Simulation summary

## AgCl8Li2Np in P-1
r²SCAN+rVV10 results
J_s: 0.078 T

## MoS7SeTa3 in R3m
r²SCAN+rVV10 results
J_s: 0.097 T
spin polarisation at the Fermi level: -51 %

## MgSc2Y6 in P42/mnm
r²SCAN results
J_s: 0.044 T
spin polarisation at the Fermi level: 3 %

## Fe5NiSi2 in P-4m2
r²SCAN results
J_s: 1.54 T
spin polarisation at the Fermi level: -37 %

## Co9Se8 in Fm-3m
r²SCAN results
J_s: 0.023 T
spin polarisation at the Fermi level: 18 %

## Sr3Ni4Ge4 in I-43m
r²SCAN results
J_s: 0.10 T
spin polarisation at the Fermi level: 21 %

## Ba6NPdSb2 in P21/c
r²SCAN+rVV10 results
J_s: 0.031 T
spin polarisation at the Fermi level: 60 %

## Br8CeInSn2 in P2/m
r²SCAN+U results
J_s: 0.026 T